DFT results

According to HSE, a slab model of the (100) surface of Fe₂CoPdNi₂ (thickness ≈ 11 Å, indices referred to the ordered cell, Ir substituted for the outermost Ni) has a work function of 4.64 eV.

According to HSE12s, Ca₃Pd₂In₃Ge(101̄0) surface [P6̄2m] (13.1 Å thin film) has a work function of 3.08 eV.

At the GGA-PBEsol level, Pt₂GeBi(010) surface [Pbcm] (10.9 Å thin film) shows a work function of 4.39 eV.

According to r²SCAN, Ag₅Cu₂(112̄0) surface [R3̄m] (7.0 Å thin film) has a work function of 4.19 eV.

According to HSE, ZrRhGa(101̄0) surface [P6̄2m] (6.2 Å thin film) has a work function of 3.80 eV.

At the r2SCAN+rVV10 level, Mo₆Ni₇(101̄1) surface [R3̄m] (12.1 Å thin film) shows a work function of 4.54 eV.

At the GGA-PBEsol level, FeCo₄Ni₈(100) surface [C2/m] (11.7 Å thin film) shows a work function of 4.61 eV.

At the GGA-PBEsol level, RhCo₃(311) surface [Pm3̄m] (4.3 Å thin film) shows a work function of 4.79 eV.

According to r²SCAN, the (110) surface of ScZrPtPd [F-43m] (7.0 Å film) has a work function of 3.63 eV.

At the r²SCAN level, TiVMoCo(110) surface [F4̄3m] (8.4 Å thin film) shows a work function of 4.60 eV.

At the HSE level, IrNiSi(110) surface [F4̄3m] (11.5 Å thin film) shows a work function of 5.04 eV.

According to GGA-PBEsol, a slab model of the (101) surface of YNi₂Cu₄ (thickness ≈ 8 Å, indices referred to the ordered cell, Ag substituted for the outermost Cu) has a work function of 4.64 eV.

According to r²SCAN, the (100) surface of TiCu2 [Cmcm] (15.7 Å film) has a work function of 4.89 eV.

According to DFT-LDA, TiAuAl(112̄0) surface [P6₃/mmc] (6.6 Å thin film) has a work function of 4.86 eV.

According to r²SCAN, Zr₈Au(001) surface [I4/mmm] (8.4 Å thin film) has a work function of 3.57 eV.

At the r²SCAN level, ordered MoSi₀.₅Ge₁.₅(010) surface [Cm] (8.2 Å thin film) shows a work function of 4.75 eV.

At the HSE level, Y₃PdZn₃Ge₂(101̄0) surface [P6̄2m] (11.8 Å thin film) shows a work function of 3.02 eV.

According to HSE, SrAu₅Ga(100) surface [I4̄m2] (3.6 Å thin film) has a work function of 4.86 eV.

At the r2SCAN+rVV10 level, Ta₇Cr₆(101̄1) surface [R3̄m] (8.4 Å thin film) shows a work function of 4.22 eV.

At the r2SCAN+rVV10 level, LaCoGe₃(100) surface [I4mm] (4.3 Å thin film) shows a work function of 4.21 eV.

At the GGA-PBEsol level, Au₃In₃BiSb₂(112̄0) surface [P3m1] (6.9 Å thin film) shows a work function of 4.29 eV.

According to r2SCAN+SOC, Sc₅BiSe₄(001) surface [Immm] (9.7 Å thin film) has a work function of 3.13 eV.

At the r²SCAN level, AgAl₃(100) surface [P4/nmm] (12.9 Å thin film) shows a work function of 4.15 eV.

At the BEEF-vdW level, a sheet of TaSn2S6 [C2/m] (1 layer) shows a work function of 5.74 eV.